IrY₃O₆ (No. 148) was studied in r2SCAN, where its avg. on-site spring constant k of Y equals 239 N/m, its avg. on-site spring constant k of Ir equals 486 N/m and its avg. on-site spring constant k of O equals 188 N/m. CB electrons in Ga₂ZnTe₂S₂ (No. 1) was studied in HSE06 + spin-orbit coupling, where its peak thermoelectric power factor per relaxation time at room temperature equals 9.2 ×10¹⁰ W/(m K² s), its peak thermoelectric power factor per relaxation time at 600 K equals 32 ×10¹⁰ W/(m K² s) and its peak thermoelectric power factor per relaxation time at 900 K equals 57 ×10¹⁰ W/(m K² s). distorted perovskite HfCaS₃ (at 300 K) was studied in r2SCAN, where its single-grain lattice thermal conductivity κl (a axis, 100 nm grain) equals 1.8 W m-1 K-1, its b-axis κph within one 100 nm crystallite equals 1.8 W m-1 K-1 and its c-axis κph within one 100 nm crystallite equals 1.6 W m-1 K-1. Within PBEsol + spin-orbit coupling, PtYP (No. 187) is found to have an rms Fermi velocity of 0.57 ×10⁶ m/s, a logarithmic average phonon frequency ω_log of 13 meV, a root-mean-square phonon energy ħω_2 weighted by electron–phonon coupling of 19 meV, a λ⟨(ħω)²⟩ of 160 meV², an energy below which phonons contribute 50% of the EPC constant λ of 15 meV and a phonon cutoff energy of 47 meV. ZnGdCsTe₃ (No. 63) was studied in r²SCAN+rVV10, where its shortest Zn–Te bond length equals 2.64 Å, its shortest Gd–Te bond length equals 3.09 Å and its shortest Cs–Te bond length equals 3.81 Å. Rb3Ta(O2)4 (I-42m) (at 300 K) was studied in r2SCAN, where its single-grain lattice thermal conductivity κl (a axis, 100 nm grain) equals 0.73 W m-1 K-1, its b-axis κph within one 100 nm crystallite equals 0.73 W m-1 K-1 and its c-axis κph within one 100 nm crystallite equals 0.66 W m-1 K-1. Within r²SCAN+rVV10, SrSnS2 (P21/c) is found to have an avg. on-site spring constant k of Sr of 72 N/m, an avg. on-site spring constant k of Sn of 102 N/m and an avg. on-site spring constant k of S of 88 N/m. AuLiS (No. 70) was studied in r2SCAN (remark: without LO-TO splitting), where its top zone-centre optical mode equals 354 1/cm. KSeO₂F (No. 11) was studied in r2SCAN, where its ΔEf equals -1.65 eV per atom. Within r²SCAN and r²SCAN+rVV10, La2Se2S (Cmc21) (remark: signs depend on the cell's orientation) is found to have a r13 (ionic) of 2.17 pm/V, a r51 (ionic) of 1.91 pm/V, a r33 (ionic) of -0.44 pm/V, a r23 (ionic) of -0.82 pm/V and a r42 (ionic) of 0.14 pm/V. CB electrons in HgAg₂GeTe₂Se₂ (No. 5) was studied in HSE06 + spin-orbit coupling, where its peak thermoelectric power factor per relaxation time at room temperature equals 4.1 ×10¹⁰ W/(m K² s), its peak thermoelectric power factor per relaxation time at 600 K equals 14 ×10¹⁰ W/(m K² s) and its peak thermoelectric power factor per relaxation time at 900 K equals 28 ×10¹⁰ W/(m K² s). Hole carriers in Pt₂BaP₃ (No. 14) was studied in HSE06 + spin-orbit coupling, where its peak thermoelectric power factor per relaxation time at room temperature equals 11 ×10¹⁰ W/(m K² s), its peak thermoelectric power factor per relaxation time at 600 K equals 26 ×10¹⁰ W/(m K² s) and its peak thermoelectric power factor per relaxation time at 900 K equals 34 ×10¹⁰ W/(m K² s).